Calculated properties

crystal & symmetry & case & method & calculated minimum direct band gap [eV] \\
\hline
Al2 C1 S1 & I-42d & (110) surface, d_slab = 8.9 Å & rMS-RPBEl & 1.230 \\
RbNbS3 & Cmc21 & (010) surface, 12.2 Å film & hybrid DFT (HSE06) & 0.486 \\
Pt3 S9 Se1 Sn2 & Cm & 2D slab, 2-layer & r2SCAN+D3(BJ) & 1.426 \\
Ge1 In1 Te3 & P-31m & 2D slab, 2-layer & rVV10 & 0.410 \\
As3 Ga2 In3 Sb2 & Imm2 & (010) surface, d_slab = 8.7 Å & DFT-PBEsol & 0.318 \\
Cd4 S4 Se1 Zn1 & Imm2 & (010) surface, d_slab = 4.1 Å & hybrid DFT (HSE06) & 2.931 \\
Cs1 H1 Se1 & P21/m & (010) surface, d_slab = 11.1 Å & hybrid DFT (HSE06) & 3.617 \\
S5 Se5 Sn3 Zr2 & Cm & - & HSE06+D3(BJ) & 1.253 \\